DFT results

According to r2SCAN+U+rVV10, CsTi(C2O4)2·5H2O in P2_1/m, monoclinic has a net magnetic moment of 0.03 μB per atom.

At the r2SCAN+U level, Ba2CaFeV2F14 in C2/c shows a net magnetic moment of 0.00 μB per atom.